Computed values

## InGa2SbBi2 (P3m1, trigonal), +1.5% biaxial strain in the (0001) plane
PET-OMAD-S (machine-learned potential) results
volume per atom: 33.3 Å^3/atom

## RuIr2NiSi8 (Cm)
WC results
remark: doubtful: it includes the strain energy of another functional's geometry
E_form: -0.45 eV/atom

## SrMg2PAs (P4mm)
WC results
m_e*: 0.36 mₑ

## VSSe (P-6m2), spins alternating (0001) planes
vdW-DF-cx results
volume per atom: 18.0 Å^3/atom

## Sr2MgWO6 (I4/m), -3.6% biaxial strain in the (001) plane
GGA-PBE results
volume per atom: 12.2 Å^3/atom

## CuCo4AlSe8 (F-43m, cubic)
GGA-PBE results
volume per atom: 18.6 Å^3/atom

## SrBaRu2O6 (Fm-3m, cubic), at 4 GPa
GGA-PBE results
magnetic moment per atom: 0.34 μB per atom

## Mo3S4Se2, 2D form
GGA-PBEsol results
hole effective mass (harmonic mean over directions): 0.615 mₑ

## hexagonal close-packed aluminium
GGA-PBE results
Debye temperature from elastic constants: 364.1 K
experiment: Al (Fm-3m): Debye temperature = 398 K (calorimetric, fitted to heat capacity curve)

## Ge5SSeTe3 (I4mm, tetragonal)
PET-OMAD-S (machine-learned potential) results
volume per atom: 23.9 Å^3/atom

## MnFe2 (C2/m), +1.2% uniaxial strain along [001]
GGA-PBEsol results
unit cell dimension a: 7.775 Å
length of lattice vector b: 3.433 Å
length of lattice vector c: 2.491 Å
D_calc: 8.726 g/cm^3
mean nearest-neighbour distance: 2.428 Å
min. Mn–1NN distance: 2.456 Å

## SnSi2O6 (C222, orthorhombic), -0.8% biaxial strain in the (001) plane
rigid-ion Morse (force field) results
volume per atom: 16.7 Å^3/atom

## Ba3Ru2CoO9 (P-3m1)
PBE+U results
E_form: -2.25 eV/atom

## MnRuAs (P-62m), at 4.5 GPa
GGA-PBE results
magnetic moment per atom: 1.32 μB per atom
experiment: MnRuAs (Fe2P type, P-62m) at ambient pressure: saturation moment per atom = 1.3 μB

## NaLaHf2Se6 (Amm2, orthorhombic)
GGA-PBE results
m_e*: 0.43 mₑ

## Pt2MnGa (Fm-3m, cubic)
GGA-PBE results
remark: doubtful: the cell is unstable against strain in DFT
elastic stiffness c11: 137.2 GPa
elastic stiffness c12: 192.5 GPa
elastic stiffness c44: 67.24 GPa

## WCrSi4 (Cmmm, orthorhombic), -1.6% biaxial strain in the (001) plane
PET-OMAD-S (machine-learned potential) results
strain-induced change in total energy: 11.11 meV atom⁻¹
average in-plane stress (σ_xx + σ_yy)/2 (tensile > 0): -9.208 GPa

## ZnSnO3 (R32)
SevenNet-l3i5 (machine-learned potential) results
remark: without LO-TO splitting
highest phonon wavenumber at q = 0 (without LO–TO splitting): 621 cm^-1

## MnFeNi6 (P4/mmm, tetragonal)
r²SCAN results
remark: doubtful: it includes the strain energy of another functional's geometry
E_form: -0.18 eV/atom

## SbNbS4 (P-6m2, hexagonal)
DFT-LDA results
computed band gap: 0.00 eV

## LaTiSi (I4_1md, tetragonal)
GGA-PBEsol results
density of electronic states g(E) within roughly 0.2 eV on either side of the Fermi level: 1.477 states/eV per atom

## AlB5N6 (R3)
CHGNet 0.3.0 (machine-learned potential) results
volume per atom: 6.7 Å^3/atom

## fluorite-type cobalt disilicide (Fm-3m, cubic), +1.6% biaxial strain in the (110) plane
GFN1-xTB (tight binding) results
strain-induced change in total energy: 4.198 meV atom⁻¹
average in-plane stress (σ_xx + σ_yy)/2 (tensile > 0): 2.701 GPa

## GaAl3B2P6 (Cm, monoclinic), -1.5% biaxial strain in the (100) plane
HSE06@PBE results
computed band gap: 1.41 eV